First-principles data

* rhombohedral In<sub>6</sub>AlAs<sub>4</sub>Sb<sub>3</sub> (R3m), neutral As monovacancy (V<sub>As</sub>) (site 1 of 4), 42-atom simulation cell, with respect to the elemental phases: DFT (r2SCAN) (remark: doubtful) formation enthalpy 2.56 eV
* rhombohedral Sr<sub>3</sub>RuO<sub>6</sub> (strontium ruthenium oxide) (R-3), neutral Sr monovacancy (V<sub>Sr</sub>), 40-atom simulation cell, with respect to the elemental phases: N12 (remark: doubtful: it includes the strain energy of another functional's geometry) formation enthalpy 6.34 eV
* tetragonal Fr<sub>2</sub>MoOCl<sub>5</sub> (I4mm), neutral interstitial Mo (Mo<sub>i</sub>), 36-atom simulation cell, with respect to the elemental phases: DFT (PBEsol) formation enthalpy 3.23 eV
* tetragonal Sc-Mo-Al compound Sc<sub>4</sub>MoAl<sub>3</sub> (I4/mmm), neutral Sc antisite on the Al site (Sc<sub>Al</sub>) (8-fold site), 32-atom simulation cell, with respect to the elemental phases: DFT (PBEsol) formation enthalpy 1.66 eV
* cubic Hf-Zr-Ni compound HfZrNi<sub>4</sub> (F-43m), neutral Hf antisite on the Zr site (Hf<sub>Zr</sub>), 24-atom simulation cell, with respect to the elemental phases: optB86b-vdW (remark: doubtful: it includes the strain energy of another functional's geometry) formation enthalpy -0.20 eV
* orthorhombic NbCl<sub>2</sub>I<sub>2</sub> (Immm), neutral I antisite on the Cl site (I<sub>Cl</sub>), 40-atom simulation cell, with respect to the elemental phases: r2SCAN+rVV10 formation enthalpy 1.15 eV
* orthorhombic Mg-Ag-In compound Mg<sub>2</sub>Ag<sub>3</sub>In (Cmmm), neutral interstitial C atom (C<sub>i</sub>), 36-atom simulation cell, with respect to the elemental phases: hybrid DFT (HSE06) (remark: doubtful: it includes the strain energy of another functional's geometry) formation enthalpy 3.93 eV
* YSc2InN4 (Cmmm), neutral In-on-Sc antisite, 32-atom cell, from the pure elements: DFT (r2SCAN) formation enthalpy 4.30 eV
* rhombohedral Ti-Nb-Ru-Al compound TiNb<sub>2</sub>Ru<sub>4</sub>Al (R-3m), neutral interstitial C atom (C<sub>i</sub>), 32-atom simulation cell, with respect to the elemental phases: hybrid DFT (HSE06) (remark: doubtful: it includes the strain energy of another functional's geometry) formation enthalpy 0.19 eV
* tetragonal Zr-Ga-Al compound ZrGa<sub>2</sub>Al (I-4m2), neutral Ga antisite on the Al site (Ga<sub>Al</sub>), 36-atom simulation cell, with respect to the elemental phases: r2SCAN+SOC formation enthalpy 0.08 eV
* orthorhombic MnF<sub>2</sub> (manganese fluoride) (Pbcn), neutral Mn monovacancy (V<sub>Mn</sub>), 24-atom supercell, F-rich conditions: DFT-LDA (remark: doubtful: it includes the strain energy of another functional's geometry) formation enthalpy -5.02 eV
* orthorhombic TaVB<sub>3</sub> (tantalum vanadium boride) (Cmcm), neutral vanadium monovacancy (v<sub>V</sub>), 50-atom simulation cell, with respect to the elemental phases: DFT (r2SCAN) formation enthalpy 3.62 eV
* Hf3TiS2Se6 (C2/m), neutral Hf vacancy (next to 4 S and 2 Se), 36-atom cell, from the pure elements: HSE06+D3(BJ) (remark: doubtful: it includes the strain energy of another functional's geometry) formation enthalpy 9.72 eV
* orthorhombic Ba-Pt-Ga compound Ba<sub>2</sub>Pt<sub>5</sub>Ga<sub>4</sub> (Fmmm), neutral Pt monovacancy (V<sub>Pt</sub>) (site 1 of 3), 33-atom simulation cell, with respect to the elemental phases: DFT (r2SCAN) formation enthalpy 2.00 eV
* orthorhombic Sr-Ag compound Sr<sub>5</sub>Ag<sub>3</sub> (Fmmm), neutral Sr monovacancy (V<sub>Sr</sub>) (4-fold site), 32-atom supercell, Sr-rich conditions: DFT (PBEsol) formation enthalpy 0.89 eV
* Zn4S2SeTe (Pmm2), neutral S vacancy, 32-atom cell, from the pure elements: hybrid DFT (HSE06) (remark: doubtful: it includes the strain energy of another functional's geometry) formation enthalpy 3.79 eV